Computed values

r²SCAN gives an O vacancy with added 2 H near the interface of orthorhombic Hf0.5Zr0.5O2(100) on amorphous SiO2 (depth into orthorhombic Hf0.5Zr0.5O2 from interface 1: 0.7 Å) (remark: one site in one model; shallow levels aren't counted; the passivant doesn't stay bonded at the defect; its depth differs with its charge) a stable charge with the Fermi level at the VBM of orthorhombic Hf0.5Zr0.5O2 of 4 e and a stable charge with the Fermi level at the CBM of orthorhombic Hf0.5Zr0.5O2 of 0.00 e.